Calculated properties

- cubic CsRbCdNiF6 (#216), ↑↓↑↓ spin stacking of (001) planes: HISS calculated band gap 6.64 eV
- rhombohedral MnIr2Sn4 intermetallic (#166): GGA-PBEsol (remark: not the ground state) density 11.43 g/cm³, mean distance to the nearest neighbour 2.747 Å, lattice constant a 4.523 Å, lattice constant c 22.50 Å, mean distance from the Sn site to its first shell of neighbours 2.963 Å
- monoclinic Cr3Te2Se2 (#12), magnetic ordering: ferromagnetic: r²SCAN calculated band gap 0.00 eV
- orthorhombic Co2Ni2Cu3 intermetallic (#44), under an applied pressure of 4 GPa: HSE06 net moment 0.75 μB/atom
- monoclinic Ba4Zn2PNAs2 (#6), (001) plane strained biaxially by -1.5%: r²SCAN (remark: doubtful) hole mass (harmonic mean over directions) 0.333 m_e
- monoclinic TlKIn2O2 (thallium potassium indium oxide) (#8): optB88-vdW volume 23.0 Å³/atom
- monoclinic TaNb2Ni2Al7 intermetallic (#8), (100) plane strained biaxially by +2%: r²SCAN lattice constant a 13.39 Å, lattice constant b 5.503 Å, lattice constant c 5.034 Å, density 6.042 g/cm³, mean distance to the nearest neighbour 2.648 Å, shortest distance from Al to its first shell of neighbours 2.587 Å
- V4Mn3Ru (Pmmm): r²SCAN lattice constant a 2.893 Å, lattice constant b 4.109 Å, lattice constant c 8.150 Å, density 8.050 g/cm³, mean distance to the nearest neighbour 2.470 Å
- hexagonal CoPtCu6 intermetallic (#187): r²SCAN density of states within about 0.2 eV of the Fermi level 0.500 states/eV per atom, spin polarisation near the Fermi level -37.69 %, shear modulus (Hill average) 51.35 GPa, Young's modulus (Hill average) 140.2 GPa, elastic constant C11 255.6 GPa, elastic constant C12 166.1 GPa
- monoclinic C10H4N4S4 (#14), under an applied pressure of 2 GPa: r²SCAN+rVV10 (remark: doubtful) hole mass (harmonic mean over directions) 0.893 m_e
- rhombohedral CuAlTe2 (copper aluminum ditelluride) (#160): HSE06 (remark: doubtful) calculated smallest direct gap 0.282 eV; vs experiment: CuAlTe2 (chalcopyrite, I-42d): band gap = 2.06 eV (300 K)
- tetragonal SbAsSe (#129): r²SCAN volume 23.1 Å³/atom